First-principles data

B absorbed interstitially just under the (111) surface of Cu, 2.0 B/nm², most stable site at a depth of 2.15–4.3 Å by rev-vdW-DF2 -> lowest of three vibrational eigenfrequencies with only the B atom free to move 579 cm-1, second lowest of the three B normal-mode frequencies in a rigid host 586 cm-1, B local vibrational mode (LVM) frequency, highest of three, host frozen 633 cm-1
subsurface B_i beneath Co/Si-terminated CoSi(100), 1.3 B/nm², most stable site at a depth of 2.15–4.3 Å by rev-vdW-DF2 (remark: metastable, as a structure with a displaced host atom lies lower) -> lowest of three vibrational eigenfrequencies with only the B atom free to move 596 cm-1, second lowest of the three B normal-mode frequencies in a rigid host 656 cm-1, B local vibrational mode (LVM) frequency, highest of three, host frozen 704 cm-1